DFT results

| formula | symmetry | case | functional | remark | result |
|---|---|---|---|---|---|
| F(ads) as an atomic adsorbate on Si-terminated TaSi2(10-12) | - | - | RPBE//rev-vdW-DF2 | the same calculation in rev-vdW-DF2 missed its lab check | ΔE_ads (negative for stable adsorption) -4.71 eV; formation energy relative to HF(g) and H2(g) -1.03 eV |
| Rh(CO) on the Al/Rh-terminated (110) surface of RhAl | - | - | RPBE//rev-vdW-DF2 | the same calculation in rev-vdW-DF2 missed its lab check | formation energy relative to Rh(s), CH4(g), H2O(g) and H2(g) 1.80 eV |
| isolated neutral Lu–Hf diatomic system | - | classical trajectories on the repulsive branch of the lowest potential curve found, Lu impinging on stationary Hf, laboratory impact energy | scalar-relativistic r2SCAN | not checked against measurements | Sn(E = 198 eV) 498 eV Å²; Sn(E = 594 eV) 1000 eV Å²; Sn(E = 1980 eV) 2030 eV Å²; Sn(E = 5941 eV) 3640 eV Å² |
| Rh | Fm-3m, no. 225 | free-standing (100) nanofilm (thickness 1.71 nm), 9 monolayers, 300 K, transport along [001] | PBEsol + non-self-consistent spin-orbit coupling on rescaled r2SCAN geometries | not checked against measurements | G_ball/W (ΔEF = -0.2 eV) 39.5 G₀/nm; G_ball/W (ΔEF = -0.1 eV) 38.1 G₀/nm; G_ball/W (ΔEF = +0.1 eV) 40.9 G₀/nm; G_ball/W (ΔEF = +0.2 eV) 40.7 G₀/nm |
| the reaction Al(C2H5)2F* → Al(C2H5)2* + F* on Al-terminated Al3Ti(110) | - | - | optB88-vdW//rev-vdW-DF2 | the same calculation in rev-vdW-DF2 missed its lab check | transition-state energy relative to the adsorbed reactant 0.54 eV; ETS − E(gas-phase reactant) -0.89 eV |
| the (212) twin boundary in C11b MoSi2 | - | - | DFT-r2SCAN | - | minimum Mo–Mo separation 2.87 angstrom; minimum Mo-Si distance 2.42 angstrom; minimum Si–Si separation 2.37 angstrom |
| V_O-2H complex in a-InGaZnO with In:Ga:Zn = 4:2:3 | - | mean value over the sites | HSE06 (relaxed in HSE06) | a learned potential made the glass; not checked against measurements; in r2SCAN it would probably ionise first at some sites; a larger cell would probably lower r2SCAN's barrier at most sites | lowest single-hop energy barrier to association of two cation-bound H atoms into H2 at net charge 0 1.47 eV |
| single Hf dopant replacing a host atom 2.2 Å under the Ti(0001) surface | - | - | RPBE on rescaled rev-vdW-DF2 geometries | the same calculation in rev-vdW-DF2 missed its lab check on pure metals; magnetic, but relaxed without spin | substitution energy of Hf for Ti relative to bulk Hf and bulk Ti 0.19 eV |
| Gd on the Hf sublattice at the 180° domain boundary on (100) in polar orthorhombic Hf0.5Zr0.5O2 (Pca2_1, No. 29) | - | tetragonal pattern preserved, polar layers aligned, layered cation ordering alternating along c, charge state -1, defect at (0, 0, 0) in the nonpolar parent cell, one defect per 51 Å² of wall area | LDA on r2SCAN+rVV10 geometries | not checked against measurements; the two domains differ here, though by symmetry they shouldn't; the fixed cell favours places midway through a step; uncorrected for its images' field, which can attract the wall | domain-wall binding energy of the defect (positive = bound) -0.017 eV |
| β-Si3N4 | - | silver dopant on a silicon site, total magnetic moment 4 μB for q = +1 and 3 μB for q = 0 | DD-r2SCAN | the spin is unsure | ΔQ in the one-dimensional configuration coordinate diagram (+1/0) 1.42 amu^½ Å; maximum atomic displacement between charge states +1 and 0 0.10 angstrom |
| amorphous SiO2 with 4.1 OH per nm² | - | reaction O-H* + HfCp2Me2 → O-Hf(C5H5)2Me* + CH4 (HfCp2Me2 = bis(cyclopentadienyl)dimethylhafnium) at a full inhibitor layer of bis(dimethylamino)dimethylsilane (bound by SiMe2(NMe2)2 + H* → SiC4H12N* + C2H7N; 2.1 per nm²), less one molecule per cell,, 1.45 nm² cell, gas at 10 Pa | transition-state theory on optB88-vdW//r2SCAN+rVV10 | not checked against measurements; one patch of a glass that a learned potential made; the reference layer relaxed to a lower form; the slab has a lower form; with estimated vibrations | log10(net TOF / s⁻¹) at 150 °C, without competing reactions 1.3; log10(net TOF / s⁻¹) at 250 °C, without competing reactions 0.7; log10(net TOF / s⁻¹) at 350 °C, without competing reactions 0.4 |
| bixbyite In2O3 | - | chromium dopant on an indium site, most stable geometry for each charge state | DFT-HSE06 | the supercell may bias an open shell's anisotropy; not checked against measurements | ΔE^f (q = 0, hydrostatic, ΔV/V0 = -1.5%) -139 meV; ΔE^f (q = 0, hydrostatic, ΔV/V0 = +1.5%) 132 meV; strain-induced change in formation energy of the defect in charge state 0, most favourable orientation, (001) biaxial strain of -2% -188 meV; strain-induced change in formation energy of the defect in charge state 0, most favourable orientation, (001) biaxial strain of +2% 182 meV; E_form(ε = -1%) − E_form(ε = 0), uniaxial σ ∥ [110], q = 0, lowest-energy orientation -36 meV; E_form(ε = +1%) − E_form(ε = 0), uniaxial σ ∥ [110], q = 0, lowest-energy orientation 25 meV |